At the r2SCAN+rVV10 level, MnV4Te4 (space group Cm) shows a mean atomic volume of 22.1 Å^3/atom.

According to r2SCANh, BiNbReO6 (space group R3) has a mean atomic volume of 13.8 Å^3/atom.

At the r2SCAN+rVV10 level, CuMgAlTe3 (space group Cc) shows a mean atomic volume of 29.1 Å^3/atom.

At the r2SCAN+rVV10 level, Sc3AlTe6 (space group P-3m1) (no spin) shows a mean atomic volume of 30.8 Å^3/atom.